Simulation summary

PbAsO2I (space group Cc)
functional: HSE06+D3
energy of formation: -1.03 eV per atom